| Formula | Case | Theory | Remark | Free-surface segregation energy from a substitutional site in bulk Rh (negative if bound) (solute left where the cleavage finds it) [eV] |
|---|---|---|---|---|
| F solute atom at the [1-10]-axis Σ11 symmetric tilt CSL boundary on the (113) plane of fcc Rh | areal solute density 1/0.84 nm⁻² | r2SCAN | not checked against measurements | -3.33 |